DFT results

## Au₂S₄SnZn (space group I4̄2m, tetragonal)
HSE06 results
volume: 22.7 Å³ per atom

## Cu₂Pd₃Pt₃ (space group Immm, orthorhombic)
PBEsol results
volume: 13.9 Å³ per atom

## HgLi₄N₂ (space group R3̄m, rhombohedral)
PBEsol results
volume: 10.9 Å³ per atom

## AgSi (space group Immm)
MACE-MPA-0 (machine-learned potential) results
volume: 18.2 Å³ per atom

## GaLaNi₂ (space group R3̄m, rhombohedral)
MACE-MPA-0 (machine-learned potential) results
volume: 18.5 Å³ per atom

## BaPtTe (space group P6₃/mmc, hexagonal)
r2SCAN results
volume: 29.2 Å³ per atom

## AuCaSbSr (space group F4̄3m, cubic), -0.75% uniaxial strain along [100]
LDA results
volume: 26.2 Å³ per atom

## LiBaAlSb2 (space group I-4m2)
r2SCAN results
volume: 28.2 Å³ per atom

## AsCa₂ClS₂Sr₂ (space group Imm2, orthorhombic)
WC results
volume: 26.0 Å³ per atom

## Pt₃V₂Zn (space group P4/mmm, tetragonal), -1.5% uniaxial strain along [001]
r2SCAN+SOC results
volume: 14.0 Å³ per atom

## NbSSe₃W (space group P3m1, trigonal)
optPBE-vdW results
volume: 21.7 Å³ per atom

## Cl₂Fr₂K₂O (space group I4/mmm, tetragonal)
r2SCAN results
volume: 34.3 Å³ per atom

## Cd₂InKSe₄ (space group I4̄2m, tetragonal), +3% biaxial strain in the (001) plane
PBEsol results
remark: doubtful: it relaxed to a cell whose proportions differ from the given one's by over 8%
volume: 30.0 Å³ per atom

## Ga₄InSb₅ (space group Imm2, orthorhombic)
r2SCAN results
volume: 30.0 Å³ per atom

## Ni6SiSb (space group P4/mmm)
TM results
volume: 11.4 Å³ per atom

## CsP₂RbSr₂ (space group P4mm, tetragonal)
LDA results
volume: 35.2 Å³ per atom